First-principles data

Compound, Functional, Electron barrier from the first layer into the second [eV], Hole barrier from the first layer into the second [eV], Calculated first layer's gap [eV], Calculated second layer's gap [eV], experiment
junction between In0.5Al0.375Ga0.125As0.625Sb0.375 and In0.5Al0.375Ga0.125Sb (substrate: AlSb(001)), HSE06+SOC, 0.568, -0.383, 0.679, 0.864, -
InP/In0.3125Ga0.6875As0.9375P0.0625 on In0.375Ga0.625As(001), HSE06+SOC, -0.206, -0.415, 1.40, 0.782, -
Si0.28125Ge0.59375Sn0.125/Ge on Ge(001), HSE06+SOC, -0.0187, -0.0282, 0.763, 0.716, -
In0.1875Ga0.8125Sb/In0.5Al0.0625Ga0.4375As0.375Sb0.625 on InAs(001), HSE06+SOC, -0.290, 0.225, 0.439, 0.373, -
junction between CdSe and Zn0.5625Cd0.25Mg0.1875Se0.8125Te0.1875 (substrate: Zn0.125Cd0.875Se(001)), HSE06+SOC, 0.626, -0.191, 1.37, 1.81, -
junction between Si0.625Ge0.375 and Si0.78125Ge0.125Sn0.09375 (substrate: Si0.5Ge0.5(110)), HSE06+SOC, -0.126, -0.0726, 1.00, 0.805, -
junction between Si0.9375Ge0.0625 and Si0.6875Ge0.28125Sn0.03125 (substrate: Si0.75Ge0.25(001)), HSE06+SOC, 0.196, -0.252, 0.978, 0.921, -
junction between Si0.875Sn0.125 and Si0.375Ge0.625 (substrate: Si(001)), HSE06+SOC, 0.258, -0.165, 0.600, 0.693, -
In0.9375Al0.0625As0.6875Sb0.3125/In0.0625Al0.25Ga0.6875As0.1875Sb0.8125 on GaSb(001), HSE06+SOC, 0.726, -0.117, 0.119, 0.728, -
junction between Si0.5625Ge0.4375 and Ge (substrate: Si(001)), HSE06+SOC, 0.245, -0.606, 0.816, 0.455, -
junction between Si0.53125Ge0.34375Sn0.125 and Ge (substrate: Si0.25Ge0.75(001)), HSE06+SOC, 0.162, -0.242, 0.784, 0.704, -
GaSb/GaAs0.875Sb0.125 on GaAs0.4375Sb0.5625(001), HSE06+SOC, -0.680, 0.518, 0.666, 0.505, -
junction between Si0.75Ge0.25 and Si (substrate: Si0.75Ge0.25(001)), HSE06+SOC, -0.202, 0.143, 1.02, 0.961, "the interface of Si with Si0.75Ge0.25: conduction band offset = 0 eV (in size, film, strained, on unstrained Si (y = 0), error 60 meV, in situ x-ray photoemission); the interface of Si0.75Ge0.25 with Si: valence band offset = 0.13 eV (Si0.75Ge0.25's edge is the higher)"
In0.9375Ga0.0625As0.25P0.75/In0.5625Ga0.4375As0.9375P0.0625 on InP(001), HSE06+SOC, -0.195, -0.259, 1.11, 0.659, -
junction between In0.25Ga0.75As and GaAs0.9375Sb0.0625 (substrate: GaAs(001)), HSE06+SOC, 0.183, 0.000511, 0.950, 1.13, -
junction between Al0.1875Ga0.8125As and In0.4375Al0.1875Ga0.375As (substrate: GaAs(001)), HSE06+SOC, -0.301, -0.159, 1.53, 1.07, -